According to r2SCAN shifted to the HSE06 gap, kurgantaite (SrCaB₅O₉Cl·H₂O) has a long-wavelength refractive index of 1.65, an electronic part of the relative permittivity (εel) of 2.71, an index of refraction at 589 nm of 1.66, an optical birefringence (λ → ∞) of 0.035, a birefringence at 589 nm of 0.035 and an Abbe's number of 75.
At the r2SCAN shifted to the HSE06 gap level, RbPmMo2O8 (space group P-3m1) shows a long-wavelength refractive index of 1.77, an electronic part of the relative permittivity (εel) of 3.14, an index of refraction at 589 nm of 1.81, an optical birefringence (λ → ∞) of 0.044, a birefringence at 589 nm of 0.046 and an Abbe's number of 30.
According to r2SCAN shifted to the HSE06 gap, Fr₃PaF₈ (space group I4/mmm) has a long-wavelength refractive index of 1.54, an electronic part of the relative permittivity (εel) of 2.37, an index of refraction at 589 nm of 1.55, an optical birefringence (λ → ∞) of 0.001, a birefringence at 589 nm of 0.001 and an Abbe's number of 65.
At the r2SCAN+U shifted to the HSE06 gap level, Sr3Fe2O4Cl2 (space group I4/mmm) shows a long-wavelength refractive index of 2.00, an electronic part of the relative permittivity (εel) of 4.00, an index of refraction at 589 nm of 2.07, an optical birefringence (λ → ∞) of 0.098, a birefringence at 589 nm of 0.145 and an Abbe's number of 17.
At the r2SCAN shifted to the HSE06 gap level, K₅U₂O₄F₉ (space group C2/c) shows a long-wavelength refractive index of 1.56, an electronic part of the relative permittivity (εel) of 2.42, an index of refraction at 589 nm of 1.57, an optical birefringence (λ → ∞) of 0.109, a birefringence at 589 nm of 0.111 and an Abbe's number of 55. In experiments on K5U2O4F9 (phase not stated), the refractive index is 1.479 (at 589 nm, least principal value).
At the r2SCAN+U shifted to the HSE06 gap level, Mg₂V₃O₈ (space group C2/m) shows a long-wavelength refractive index of 2.18, an electronic part of the relative permittivity (εel) of 4.77, an index of refraction at 589 nm of 2.30, an optical birefringence (λ → ∞) of 0.353, a birefringence at 589 nm of 0.446 and a direct optical absorption onset E_onset at 1 μm⁻¹ of 2.67 eV.
At the r2SCAN shifted to the HSE06 gap level, MgZn₂WO₆ (space group R3) shows a long-wavelength refractive index of 2.12, an electronic part of the relative permittivity (εel) of 4.50, an index of refraction at 589 nm of 2.19, an optical birefringence (λ → ∞) of 0.033, a birefringence at 589 nm of 0.036 and an Abbe's number of 23.
According to r2SCAN shifted to the HSE06 gap, Yb(BH₄)₂ (space group Fddd) has a long-wavelength refractive index of 1.78, an electronic part of the relative permittivity (εel) of 3.17, an index of refraction at 589 nm of 1.85, an optical birefringence (λ → ∞) of 0.054, a birefringence at 589 nm of 0.073 and an Abbe's number of 10.